Computed values

1. bare α-quartz SiO2(0001), closed by siloxane bridges, reaction Sn(NMe2)4 → Sn(NMe2)3* + NMe2* (dissociative adsorption), 1.44 nm² cell: r2SCAN+rVV10 (remark: another bond may react more easily; may be largely strain) zero-point correction to the reaction energy (from the separated reactants to the product) 0.04 eV
2. amorphous SiOCN (hydrogen content 11 at.%, cell composition Si40O40N18C10H14), reaction Si-N + CH3OH → Si-OCH3 + H-N of one molecule with one Si-N bond, at one 1.78 Å bond picked as typical, with the attacked Si bonded to 1 O, 2 N and 1 C, and the leaving N to 3 Si at angles of 109° and 126° to the bond: r2SCAN+rVV10 (remark: the glass is a bond-switching model; the attacked bond doesn't fully break) zero-point correction to the reaction energy (from the free gas and the empty glass) 0.09 eV
3. Si(100)-(2×1), with one H on each dimer atom, etch step H(g) → H (on the site's neighbour Si), with the surface's Si-Si parted (the first reaction of H• near the Si-Si back bond of (*Si)2(*SiH)SiH; biaxially strained by +2%), 1.23 nm² cell: r2SCAN+rVV10 zero-point correction to the reaction energy (from the separated reactants to the product) 0.19 eV
4. F-covered Au(111) (3.4 F atoms per nm² on the terrace), etch step *AuF + *F → AuF2(g) (the Au is an adatom, and takes F from the terrace), 1.16 nm² cell: r2SCAN+rVV10 (remark: the open-shell product is less sure) zero-point correction to the reaction energy (to the separated products) 0.01 eV
5. germanium (100) surface in the 2×1 reconstruction with one hydrogen atom at each end of every dimer, etch step (*Ge)2GeH2 + H(g) → (*Ge)GeH3 + *Ge• (H• breaking the Ge-Ge back bond; once the site has reacted with 1 H2), 1.28 nm² cell: r2SCAN+rVV10 zero-point correction to the reaction energy (from the separated reactants to the product) 0.19 eV
6. clean tantalum (110) surface, reaction TaCl5 → TaCl4* + Cl* (dissociative adsorption), 1.23 nm² cell: r2SCAN+rVV10 (remark: other bonds change too) zero-point correction to the reaction energy (from the separated reactants to the product) 0.02 eV
7. amorphous Al3O3N, reaction Al-O + HBr → Al-Br + H-O of one molecule with one Al-O bond, at one 1.74 Å bond picked for a low transition state, with the attacked Al bonded to 2 O and 2 N, and the leaving O to 3 Al at angles of 90° and 124° to the bond: r2SCAN+rVV10 (remark: a learned potential made the glass; other bonds change too; the molecule falls apart with no barrier; the attacked bond doesn't fully break) zero-point correction to the reaction energy (from the free gas and the empty glass) 0.15 eV
8. hydroxylated β-Ga2O3(010) with 5.8 terminal and 5.8 bridging OH/nm², reaction O-GaEt2* + O → O-GaEt(CH2CH2)* + OH (hydrogen abstraction by a radical; following O-H* + GaEt3 → O-GaEt2* + C2H6; the grafted Ga is bonded to one O and one OH of the surface), 1.37 nm² cell: r2SCAN+rVV10 zero-point correction to the reaction energy (from the separated reactants to the separated products) -0.12 eV
9. F/Si0.5Ge0.5(100)-(2×1) at a coverage of one F on each dimer atom, etch step H(g) → H (on the site's neighbour Si), with the surface's Si-Si parted (the first reaction of H• near the Ge-Si back bond of (*Ge)(*Si)(*SiF)GeF), near the site: one Si that starts bonded to Si at 2.34, Si at 2.37, Si at 2.37 and Ge at 2.40 Å, 1.22 nm² cell: r2SCAN+rVV10 (remark: one random arrangement of the alloy) zero-point correction to the reaction energy (from the separated reactants to the product) 0.18 eV